Simulation summary

Y2PCl3 [P4/mmm, no. 123], O-on-P substitution (O_P), 1 in 4; PBEsol; lattice parameter a 5.479 Å; unit-cell edge length c 5.203 Å; average distance from the impurity site to the 4 nearest atoms 2.693 Å; change in average atomic volume -0.250 %